First-principles data

Within HSE06, a Si DB with three O nearest neighbours near the interface of SiO2/4H-SiC, polar faces (4.6 Å into the amorphous SiO2 from interface 1, the Si face, (0001), of 4H-SiC against SiO2, total charge 0, reaction: Si• + H2O → Si-OH + H) (remark: one path at one site in one model; not checked against measurements) is found to have an initial-state energy relative to the isolated neutral dangling bond and gas-phase H2O of -0.06 eV and an energy of the reaction-path end point relative to the neutral dangling bond and H2O at infinite separation of -0.52 eV.